First-principles data

DFT-LDA gives Pd4Ni3Ga in I4/mmm an electronic density of states near the Fermi level (within about 0.2 eV) of 1.426 states/eV per atom, a spin polarization P close to the Fermi level of -52.30 % and a maximum spin magnetic moment on a single atom of 0.652 μ_B.

mBJ gives scheelite SrWO$_4$ (+1.5% shear strain between [001] and [100]) a calculated minimum direct energy gap of 5.393 eV.

DFT (PBEsol) predicts that hexagonal strontium gold zinc antimonide Sr$_2$AuZn$_2$Sb$_3$ in P6$_3$/mmc (at 0.5 GPa) has an elastic stiffness coefficient c$_{44}$ of 10.47 GPa, a Poisson's ratio (Voigt–Reuss–Hill average) of 0.341, a polycrystalline P-wave velocity of 3.406 km/s, a transverse wave speed c$_T$ in a polycrystalline solid of 1.672 km/s and a Debye temperature Θ$_D$ from the average sound velocity of 187.0 K.

DFT (PBEsol) predicts that tetragonal intermetallic BaYBi in I4/mmm has an electronic density of states near the Fermi level (within about 0.2 eV) of 1.441 states/eV per atom.

r2SCAN+D3(BJ) gives HfNbSnS6 in P-31c an electronic density of states near the Fermi level (within about 0.4 eV) of 0.235 states/eV per atom and an energy relative to the P312 ordering of 0.795 meV/atom.

r2SCAN meta-GGA predicts that orthorhombic intermetallic MnRu$_3$Co$_2$ in Amm2 has a unit cell dimension a of 4.086 Å, a cell parameter along the b axis of 2.615 Å, a unit-cell parameter c of 13.43 Å, a calculated density of 11.02 g/cm³ and a mean nearest-neighbour (NN) spacing of 2.511 Å.

MACE-MPA-0 (machine-learned potential) predicts that RuCoNiSi6 in Imm2 (remark: without LO-TO splitting) has a maximum zone-center phonon frequency (no LO-TO splitting) of 372 cm^-1.

PET-OMat-S (machine-learned potential) predicts that tetragonal copper thallium sulfide CuTlS$_2$ in P$\bar{4}$m2 has an E$_f$ of -0.2 eV atom⁻¹. Experimentally, CuTlS2 (phase not stated) has a formation enthalpy of -98.6 kJ/mol, or -0.255 eV/atom (298 K, EMF).

HSE06 hybrid DFT gives Sc2Pt6B in Fm-3m a V/N of 15 Å3/atom.

DFT-LDA predicts that Ba3AsClBr2 in P4/mmm (on the lattice of Sr3AsClBr2) has a calculated energy band gap of 0.2 eV.

SevenNet-0 (machine-learned potential) predicts that orthorhombic Y$_2$ScIrGa$_3$Sn$_2$ in Amm2 (remark: doubtful: it relaxed to a cell whose proportions differ from the given one's by over 8%) has a V/N of 22 Å3/atom.

HSE06 hybrid DFT gives monoclinic intermetallic Hf$_4$Pt$_3$Co in Pm an electronic density of states near the Fermi level (within about 0.2 eV) of 0.466 states/eV per atom.

DFT (PBEsol) gives rhombohedral palladium ruthenium fluoride PdRuF$_6$ in R$\bar{3}$ an electronic density of states near the Fermi level (within about 0.4 eV) of 0.655 states/eV per atom and a maximum spin magnetic moment on a single atom of 1.075 μ_B.

HSE06 hybrid DFT predicts that orthorhombic Li$_2$GeSe$_3$ in Imm2 has a calculated minimum direct energy gap of 1.618 eV.

PET-OMAD-S (machine-learned potential) predicts that rocksalt MgS has an energy relative to zinc blende of -78.65 meV/atom.

r2SCAN meta-GGA gives orthorhombic strontium sulfide SrS$_3$ in Aea2 (-1.2% biaxial strain in the (001) plane) a V/N of 25 Å3/atom.